Computed values

Q: What does r2SCAN-D4//ωB97X-D3(BJ) give for the gas-phase dissociative ionization e⁻ + InMe2(NMe2) → InMe2 + NMe2⁺ (rearranged) + 2 e⁻ (remark: not checked against measurements)?
A: The thermochemical reaction threshold ΔE(0 K) is 8.42 eV.

Q: What does rev-vdW-DF2//r2SCAN+rVV10 give for the reaction C2H5* + H* → C2H6(g) (recombinative desorption) at two neighbouring top atoms (N-C2H5 and N-H) on H/InN(000-1), with the reaction site excluded from the H coverage (H adatoms at 0.75 per surface atom, 1.30 nm² cell) (remark: r2SCAN+rVV10 missed its lab check on barriers; a spin crossing wasn't calculated)?
A: The E_a,overall incl. desorption (largest energy increase from any state to a later one) is 3.85 eV.

Task: estimate the RPBE+D4 result for diffusion of the interstitial O along the coincidence interface of C54 TiSi2(001) with two sheets of graphene (matched at 1:4 surface cells, rotated by 0.1°, graphene strained by -2.8% and -3.4%, with a the shortest axis and c the longest) (remark: the same calculation in r2SCAN missed its lab check; an idealized interface; its electronic state is unsure; its dispersion energy is unsure).
Answer: E_m (in-plane, ⊥ [110]) 1.35 eV, minimum migration barrier over directions, relative to the bulk value 1.00 eV and migration barrier in the easiest direction minus the bulk's, plus the segregation energy -1.87 eV

Q: What does rev-vdW-DF2 give for SiH3SiH2 adsorbed on Ru(10-15) precovered with 5.9 Si per nm² (1.35 nm² cell) (remark: this method missed its lab check on clean surfaces; an adsorbate has partly split)?
A: The formation energy (reference species: SiH₄(g), H₂(g)) is -3.71 eV.